HSE06 predicts that neutral H at an interstitial site in tetragonal Ti2WGe2 in P4/mbm (30 atoms/cell) has a D(E) averaged from about 0.4 eV below to about 0.4 eV above EF of 0.321 states/eV per atom.

HSE06 gives the neutral B vacancy (next to 1 B) in orthorhombic W3RhB3 in Cmcm (42 atoms/cell) a D(E) averaged from about 0.4 eV below to about 0.4 eV above EF of 0.352 states/eV per atom.

PBEsol predicts that a slab model of the (10-10) surface of Sr6RhSb2 (slab thickness of about 8 Å, surface indexed in the ordered cell) has a D(E) averaged from about 0.2 eV below to about 0.2 eV above EF of 0.561 states/eV per atom.

MACE-MPA-0 (machine-learned potential) gives hexagonal ScPdGa in P-6m2 an average volume per atom of 17.7 A^3/atom.

PBEsol predicts that Mn2FeRuNi2Ga2 in P-4m2 has a ρ of 9.105 g/cc, an average nearest-neighbor distance of 2.475 Å, a mean bond length at the Ru site for 8-fold coordination of 2.526 Å and a mean bond length at the Fe site for 8-fold coordination of 2.463 Å.

HISS gives a slab model of the (010) surface of Fe2P2O7 (film thickness ~12 Å) a maximum spin magnetic moment on a single atom of 3.590 μ_B.

r2SCAN predicts that tetragonal Ti4Ru5Al (101) in P4/mmm (8.9 Å thick) has a D(E) averaged from about 0.2 eV below to about 0.2 eV above EF of 0.406 states/eV per atom.

rev-vdW-DF2 gives monoclinic Sb2SeTe2 in P2/m a G_Hill of 18.00 GPa, a Hill-averaged Young's modulus of 44.63 GPa and a Poisson's ratio (Hill) of 0.240.

PBEsol gives trigonal Ta2MoCo9 (0001) in P-3m1 (12.4 Å thick) a work function Φ of 5.08 eV.

HSE06 predicts that tetragonal ScRh2Si2 (100) in I4/mmm (7.9 Å thick) (remark: doubtful: it includes the strain energy of another functional's geometry) has an E_surf of 2.15 J/m2.

PBEsol predicts that a Nb atom occupying a Te lattice site (site 1 of 2) in a sheet of Te2As2S (1 of 12 replaced) has a unit cell dimension a of 5.896 Å, a lattice parameter b of 6.908 Å, a vertical distance between the top and bottom atoms of 5.729 Å, an average nearest-neighbor distance at the 2-coordinate dopant site of 2.339 Å and a change in the in-plane area per atom of 4.748 %.

PBEsol gives tetragonal NiPdTl12 in I4/mmm a formation energy of 0.05 eV per atom.